Calculated properties

| Crystal | Case | Functional | Length of the Ge–N bond to the leaving group [angstrom] | Interatomic distance between Ge and O in the new bond [angstrom] | ∠(new bond, bond to LG) [°] |
|---|---|---|---|---|---|
| third intermediate in the aqueous cleavage of the Ge-N bond of GeF3-NH2 (a cluster model of the oxidised surface of a nitride of Ge) by HF | 3 further explicit waters, etchant at 1 mol/L, associative path; at this point: adduct | B3LYP-D4/C-PCM | 2.007 | 1.981 | 88 |